Compound & Space group & System & Functional & Mean N–O distance (defect N to 2 O neighbours) [Å] & Minimum Li-O bond distance at the defect site [Å] \\
\hline
beta-gallium(III) oxide & No. 12 & lithium–nitrogen complex (Li_Ga–N_O), C1-symmetric configuration at the Ga (CN 4) and O (CN 3) positions, charge +3 & PBEsol at r2SCAN's lattice & 1.252 & 1.730 \\